- In$_{2}$CS in I$\bar{4}$2d, +4.5% uniaxial strain along [110], other dimensions held: PBEsol calculated band gap 0.34 eV